DFT results

Compound & Space group & Method & Remark & net magnetic moment μ [μB/atom] & expt. \\
\hline
alpha-FeSO4 & Cmcm & r²SCAN & - & 0.00 & - \\
LaLu$_{3}$S$_{6}$ & No. 11 & r²SCAN & - & 0.00 & - \\
ordered Rb$_{1.5}$Na$_{0.5}$HfS$_{3}$ & No. 12 & r²SCAN & - & 0.00 & - \\
K3Ba2CaBi3 & Imm2 & PBE & - & 0.00 & - \\
MgAl$_{2}$TiO$_{6}$ & No. 146 & r²SCAN & - & 0.00 & - \\
Ba$_{2}$GdTaSe$_{6}$ & No. 14 & PBE & - & 0.70 & - \\
NaCo3S4 & #164 & r²SCAN & - & 0.00 & - \\
half-Heusler LiGaSi & - & PBE & - & 0.00 & - \\
TiV4O5 & P-1 & r²SCAN & - & 0.00 & - \\
Li(NH$_{3}$)Cl & No. 31 & r²SCAN+rVV10 & - & 0.00 & - \\
double perovskite Sr$_{2}$MnReO$_{6}$ & - & r²SCAN & - & 0.40 & saturation moment per atom 0.28 μB (double perovskite, 4.2 K, at 5 T) \\
NaCl-type ErBi & - & r²SCAN+rVV10 & 4f moments left out & 0.00 & - \\